First-principles data

Calculations on Ni2VGa (Fm-3m) with r²SCAN yield a shear modulus of 49 GPa and a Young's modulus of 136 GPa.